Compound	Symmetry	Functional	Calculated band gap [eV]	experimental value
Ba2Sb2Te5	Pnma	r²SCAN	0.84	-
Li2 Ni2 O12 S3	No. 60	r2SCAN+U	4.34	-
Na2HgZnBr4	I-42m	GW (G0W0@HSE06)	5.38	-
Al4 Fe2 Sc1	No. 139	revTPSS	0.00	-
Li2 Pb2 S3	No. 12	HSE	1.45	-
Bi1 K15 O20 P4	No. 82	r²SCAN	2.23	-
Al1 Fe1 H6 Na1	No. 149	HSE	3.51	-
Cs1 Ge4 K2 Li1	No. 62	HSEsol	1.83	-
Cs12P4O3Se5S8	P1	r²SCAN	2.62	-
ordered Cs0.5K0.5P	No. 19	r2SCAN+rVV10	1.02	-
Cu4 O5 Pt1	No. 66	r2SCAN+U+rVV10	1.25	-
C2 Sc2 Ta1	No. 164	r²SCAN	0.00	-
Mn1 O5 Sc1 Th1	No. 7	r2SCAN+U	1.46	-
Mn	No. 213	r²SCAN	0.00	band gap 0 eV (β, metallic, no gap)
Ba1 Ir1 O6 Ra2	No. 148	r²SCAN	0.97	-
Mo1 O5 Si1	No. 14	r2SCAN+rVV10	2.74	-
N6 Nb1 W1 Zr4	No. 6	r²SCAN	0.00	-
Ni3PdSb3	P-3m1	r2SCAN+rVV10	0.00	-
Cu1 Ni1 O3	No. 11	r²SCAN	0.58	-
Ba3 S6 Ti2	No. 139	HSE	0.72	-
Y11Sb5O28	Pm	HSE	3.62	-
Sr2Be3Sc2B2O11	I-4m2	r²SCAN	4.41	-
Si3 Zr1	No. 63	r²SCAN	0.00	-
Fe3 Zn1	No. 194	GGA-PBEsol	0.00	-